- Fe2PCl (space group P4mm): r²SCAN+rVV10 magnetic moment 1.30 μB/atom
- MoPI (space group P6̄m2): LDA magnetic moment 0.31 μB/atom